First-principles data

crystal; space group; system; method; remark; result
Mg2AuGaS4; I-42m; -; LDA; -; volume per atom 21.1 Å3/atom
HfMoPt4; Pmmm; -; PBEsol; -; minimum optical phonon frequency ω_min at the Γ point (imaginary modes negative) 74.91 cm⁻¹
LuOs2Si2; I4/mmm; -; LDA; -; theoretical energy band gap 0.00 eV
Mo2GeSi3; Amm2; -; MS-PBEl; -; volume per atom 13.8 Å3/atom
CaLaAuCu; Amm2; -; r2SCAN; -; ΔE_f -0.50 eV per atom
BeZn2Te3; Cmc21; -; optB86b-vdW; doubtful: it includes the strain energy of another functional's geometry; ΔE_f -0.39 eV per atom
NaLiCo2O4; R-3m; superlattice, 1/1 stacking; PBEsol+U; -; volume per atom 8.5 Å3/atom
orthorhombic CdSnO3; -; -; PBEsol; without LO-TO splitting; top zone-centre optical mode 680 cm⁻¹